Crystal  Space group  Case  Theory  Remark  Result
Cd₄SeTe₃  Cm  +2.4% (100) biaxial strain  Stillinger-Weber (force field)  -  strain energy 9.832 meV per atom; mean in-plane stress (negative in compression) 1.984 GPa
WMoTe4  P-6m2  +1.6% uniaxial strain along [1-100]  rVV10  -  strain energy 2.174 meV per atom; axial stress under uniaxial loading (tensile positive) 1.638 GPa
MgCdSSe  P3m1  +3.6% uniaxial strain along [11-20]  PET-OMAD-S (machine-learned potential)  -  strain energy 4.138 meV per atom; axial stress under uniaxial loading (tensile positive) 1.478 GPa
Ge₃Si₂Sn  Imm2  -2.4% (001) biaxial strain  PBE  -  strain energy 11.18 meV per atom; mean in-plane stress (negative in compression) -3.115 GPa
O₅TiW  Amm2  +2.4% (010) biaxial strain  PET-OMAD-S (machine-learned potential)  -  strain energy 19.27 meV per atom; mean in-plane stress (negative in compression) 9.655 GPa
MoO₆W  Pmm2  (010) plane strained biaxially by +2%, remaining dimensions unchanged  PET-OMat-S (machine-learned potential)  -  strain energy 13.08 meV per atom; mean in-plane stress (negative in compression) 6.819 GPa
HfNTi  Cmmm  +3% (001) biaxial strain  PET-MAD-S 1.6 (machine-learned potential)  -  strain energy 29.31 meV per atom; mean in-plane stress (negative in compression) 10.78 GPa
chalcopyrite CuGaSe2  I-42d  -1.6% biaxial strain in the (001) plane  PET-OMAD-S (machine-learned potential)  -  strain energy 2.579 meV per atom; mean in-plane stress (negative in compression) -1.209 GPa
ZrTiPb2  Pmma  +2% uniaxial strain along [100]  PBE  doubtful  strain energy 1.828 meV per atom; axial stress under uniaxial loading (tensile positive) 1.236 GPa
MoPZr  P6̄2m  -1.6% (0001) biaxial strain  CHGNet 0.3.0 (machine-learned potential)  -  strain energy 4.089 meV per atom; mean in-plane stress (negative in compression) -2.203 GPa
GeS₂Se₂Sn  -  ultrathin sheet, biaxial strain ε_∥ = +1.2%  PBEsol  -  strain energy 2.880 meV per atom; mean in-plane stress (σ_xx + σ_yy)/2 (negative in compression) 1.094 N/m
Ba₄BiSb  I4mm  (001) plane strained biaxially by -2.4%, remaining dimensions unchanged  PET-MAD-S 1.6 (machine-learned potential)  -  strain energy 8.934 meV per atom; mean in-plane stress (negative in compression) -1.438 GPa
S₃SeSnZr  P3m1  +1.5% axial strain in the [11̄00] direction  PET-OMat-S+D3(BJ) (machine-learned potential)  -  strain energy 1.784 meV per atom; axial stress under uniaxial loading (tensile positive) 1.661 GPa
SrCa3F8  Pm-3m  +3% uniaxial strain along [111]  PBEsol  -  strain energy 2.777 meV per atom; axial stress under uniaxial loading (tensile positive) 2.310 GPa
Be4TiV  F-43m  +0.8% biaxial strain in the (110) plane  CHGNet 0.3.0 (machine-learned potential)  -  strain energy 1.050 meV per atom; mean in-plane stress (negative in compression) 1.983 GPa
Co₆Ge₆Hf  P6/mmm  +1% axial strain in the [112̄0] direction  PET-OMat-S (machine-learned potential)  -  strain energy 0.968 meV per atom; axial stress under uniaxial loading (tensile positive) 2.318 GPa
Ba₂O₆TiZr  P4/mmm  -2% axial strain in the [001] direction  PET-MAD-S 1.6+D3(BJ) (machine-learned potential)  -  strain energy 5.066 meV per atom; axial stress under uniaxial loading (tensile positive) -6.107 GPa
Al₃As₄B  Amm2  +3% (100) biaxial strain  PET-OMat-S+D3(BJ) (machine-learned potential)  -  strain energy 19.94 meV per atom; mean in-plane stress (negative in compression) 5.015 GPa
alpha-vanadia  Pmmn  -0.5% (100) biaxial strain  PET-OMat-S (machine-learned potential)  doubtful: it relaxed to a cell whose proportions differ from the given one's by over 8%  strain energy 0.215 meV per atom; mean in-plane stress (negative in compression) -0.462 GPa
Co₃FeMnNi₃  R3̄m  (0001) plane strained biaxially by +1.6%, remaining dimensions unchanged  MEAM (force field)  -  strain energy 8.008 meV per atom; mean in-plane stress (negative in compression) 6.837 GPa
BeMgO₂  P3m1  +1% axial strain in the [11̄00] direction  PBEsol  -  strain energy 0.341 meV per atom; axial stress under uniaxial loading (tensile positive) 1.274 GPa
GaInSSe  -  ultrathin sheet, biaxial strain ε_∥ = +0.75%  PBEsol  -  strain energy 0.735 meV per atom; mean in-plane stress (σ_xx + σ_yy)/2 (negative in compression) 0.601 N/m
AlGaO₃  R3c  +1.6% (0001) biaxial strain  MACE-MPA-0 (machine-learned potential)  -  strain energy 7.130 meV per atom; mean in-plane stress (negative in compression) 7.505 GPa
HgI₄Mg  P4̄m2  (001) plane strained biaxially by +1.5%, remaining dimensions unchanged  PBE+D3(BJ)  -  strain energy 1.758 meV per atom; mean in-plane stress (negative in compression) 0.463 GPa